Calculated properties

According to r²SCAN, a vacant N site with F introduced at the defect near the boundary between Si3N4 and (001)-oriented Si (0.3 Å into the amorphous Si3N4 from interface 1) (remark: one site in one model; the carrier is trapped on other atoms nearby; the defect moves or rebonds away from this site; includes a wider rearrangement of the stack; not checked against measurements) has a binding energy (positive if bound) relative to interstitial F 4.5 Å into the amorphous Si3N4 (Fermi level at the VBM of Si) of 4.29 eV.